{"formula": "gaseous VH", "case": "name: vanadium monohydride", "xc": "binary-encounter-Bethe (BEB) theory on G0W0 levels//ωB97X-D3(BJ)", "remark": "not checked against measurements", "total electron impact ionisation cross-section at 50 eV [Å²]": 5.73, "total electron impact ionisation cross-section at 70 eV [Å²]": 5.79, "total electron impact ionisation cross-section at 100 eV [Å²]": 5.54, "total electron impact ionisation cross-section at 200 eV [Å²]": 4.44, "total electron impact ionisation cross-section at 500 eV [Å²]": 2.68, "total electron impact ionisation cross-section at 1000 eV [Å²]": 1.65}
{"formula": "bare (111)-oriented copper surface", "case": "ordered monolayer of the phosphonic acid C12H27O3P (R-PO(OH)2 → RPO3* + H2, R = dodecyl), areal density 5.21 nm⁻², 2-molecule supercell", "xc": "r2SCAN+rVV10 on rev-vdW-DF2 geometries", "remark": "not checked against measurements; the molecules pull a cation off the surface, and may etch it", "average reaction energy per adsorbate (uncoated surface and gas as reference, negative = favourable) [eV]": -1.73}
{"formula": "surface formed by adsorbing HF on bare rutile SnO2(110) at an areal density of 7.0 nm⁻²", "case": "surface unit cell of 1.29 nm²", "xc": "HSE06//r2SCAN+rVV10", "remark": "sensitive to the slab's thickness", "change in the vacuum level from the unmodified surface, with potentials aligned deep in the slab [eV]": 0.48}
{"formula": "amorphous In-Zn-O with In:Zn = 2:1", "case": "In atom (bonded to 6 O at 2.14 to 2.26 Å), undefected host, quenched structure no. 4", "xc": "LAK on r2SCAN geometries", "remark": "such values missed their lab check, which had only other elements; a learned potential made the glass", "¹¹⁵In C_Q [MHz]": 113}
{"formula": "Si-I", "case": "substitutional Al neighboring substitutional Te (Al_Si–Te_Si), charge 0, spin 1/2, about C3v symmetry, nucleus: Si with 3 Si at 2.34 Å and 1 Te at 2.62 Å, with the most spin, mean of 3 alike", "xc": "PBEsol on HSE06 geometries", "remark": "the cell is far too small for this state", "Voronoi atomic spin population ρ [electrons]": 0.067}
{"formula": "atomic N on AlN(0001) with a 3:1 mix of OH and H2O on the top-layer Al atoms", "case": "adsorbate density 1.00 nm^-2", "xc": "r2SCAN+rVV10", "remark": "the slab has an unscreened polarization field; the surface is metastable, as it has a lower form; at best metastable, as a reacted form is lower in r2SCAN+rVV10", "smallest interatomic distance between non-bonded adsorbate N and surface H atoms [angstrom]": 2.51}
{"formula": "amorphous In-Ga oxide (In:Ga = 1:5)", "case": "Ga atom (bonded to 4 O; 1.91 Å from the defect) at an O vacancy (charge +2; the missing O was bonded to 3 Ga; nearest metals Ga at 1.9 Å, Ga at 1.9 Å, Ga at 2.0 Å, Ga at 3.5 Å and Ga at 3.6 Å)", "xc": "DFT (r2SCAN)", "remark": "not checked against measurements; a learned potential made the glass; without the cell's charged background, about 0.2 eV higher per unit of positive charge; with the core hole its sign may differ", "Ga 1s XPS binding energy shift (initial-state approximation) referenced to the mean of all Ga sites in the defect-free film [eV]": -0.25, "initial-state contribution to the Ga 1s binding energy shift, referenced to the same atom with no defect present [eV]": -0.18}
{"formula": "the aqueous oxidation of the Si-Si bond of Si(SiH3)F2-SiH3 (a cluster model of silicon) by HO2⁻", "case": "1 further explicit water, etchant at 1 mol/L, multistep oxidation", "xc": "DLPNO-CCSD(T)/CBS//B3LYP-D4 plus ωB97M-V/SMD solvation", "remark": "this method missed its lab check; with so few waters the barrier may be far off", "largest free energy barrier at 25 °C measured from the reactants or any preceding minimum [kJ/mol]": 24.7, "lg(k/s⁻¹) per bond from Eyring theory at 25 °C and c(etchant) = 1 mol/L": 8.5}
{"formula": "single Zr adatom on monolayer MoSe2", "xc": "transition-state theory on PBEsol with r2SCAN+rVV10's prefactor", "remark": "the same calculation in r2SCAN+rVV10 missed its lab check on barriers; a closer site of lower spin may have been missed; the adatom is metastable, as it's lower once it enters or rearranges the surface", "per-path rate constant for hopping in the lowest-barrier direction at 25 °C [s⁻¹]": 41, "per-path rate constant for hopping in the lowest-barrier direction at 100 °C [s⁻¹]": 7800, "per-path rate constant for hopping in the lowest-barrier direction at 250 °C [s⁻¹]": 3.1e+06, "per-path rate constant for hopping in the lowest-barrier direction at 400 °C [s⁻¹]": 8.6e+07}
{"formula": "H interstitial in amorphous In-Sn-O (In:Sn = 9:1)", "case": "mean across samples", "xc": "r2SCAN + transition-state theory", "remark": "a learned potential made the glass; the activation energy is too high, to judge by measurements on In-Ga-Zn oxides", "Ea from an Arrhenius fit of the defect diffusivity over 100–400 °C, charge state +1 [eV]": 1.17}
{"formula": "step in which adsorbed MoBr4 and adsorbed SiCl3 react to give adsorbed MoBr3 and adsorbed SiBrCl3 on Si-terminated Mo5Si3(110)", "xc": "rev-vdW-DF2", "remark": "this method puts whole depositions too far uphill", "reaction energy with each species adsorbed separately [eV]": -0.40}
{"formula": "amorphous oxide with a metal composition of In:Ga:Zn = 3:1:1", "case": "O atom (bonded to 4 In; 3.92 Å from the defect) at an O vacancy holding two H (charge +2; as one H on metal and a hydroxyl; the missing O was bonded to 2 In and 1 Ga; nearest metals Ga at 1.7 Å, In at 2.3 Å, In at 2.9 Å, In at 3.3 Å and Zn at 3.4 Å)", "xc": "DFT (r2SCAN)", "remark": "such values missed their lab check; a learned potential made the glass; includes a lasting rearrangement of the glass", "¹⁷O quadrupolar coupling constant C_Q [MHz]": -1.86, "ηQ": 0.49}
{"formula": "amorphous oxide with a metal composition of In:Ga:Zn = 5:1:6", "case": "6 Ga atoms, undefected host, quenched structure no. 6", "xc": "r2SCAN with semicore states", "remark": "such values missed their lab check; a learned potential made the glass", "mean absolute ⁷¹Ga quadrupolar coupling constant C_Q over all sites [MHz]": 18.3, "mean absolute ⁷¹Ga quadrupolar coupling constant C_Q over the 5 sites coordinated by 4 O atoms [MHz]": 18.4}
{"formula": "bare (110)-oriented tungsten surface", "case": "surface W atom (bonded to 10 W, and to Cl and Ta of the adsorbate; 0.1 Å above the adsorbate-free surface's top heavy atom; one of 2 alike) beside intact adsorbed TaCl5, 0.88 nm⁻² coverage", "xc": "r2SCAN ΔSCF on r2SCAN+rVV10 geometries", "remark": "its lab check passed, but had no case like this; partly dissociated, with a bond stretched by over 18%; at best metastable, as a reacted form is lower", "EB(W 4f7/2) (EF = 0, calibrated to one experimental line) [eV]": 31.30, "ΔEB(W 4f7/2) relative to the substrate line [eV]": -0.09, "initial-state contribution to the W 4f7/2 core-level shift relative to the substrate peak [eV]": 0.05, "ΔBE_final(W 4f7/2) vs. substrate peak [eV]": -0.14}
{"formula": "isolated Au adatom on Ru(0001) under 1.5% biaxial tensile strain", "xc": "r2SCAN+rVV10", "remark": "the program warned about an electronic state", "nearest Ru neighbor distance at the minimum-energy binding site [angstrom]": 2.68, "zad − z_top(clean) at the lowest-energy site [angstrom]": 2.15, "net Bader charge at the lowest-energy adsorption site [e]": -0.28, "size of the adatom's Hirshfeld spin moment at its lowest-energy binding site [μ_B]": 0.00, "hcp versus fcc hollow energy difference, hcp minus fcc [eV]": -0.028}
{"formula": "Ta2C", "sg": "No. 164", "case": "Ca diffusion by exchange with a vacancy, Ta-site substitutional–vacancy pair, vacancy also on the Ta site", "xc": "DFT (r2SCAN)", "remark": "not checked against measurements", "impurity–vacancy binding energy (positive if attractive) [eV]": 1.45}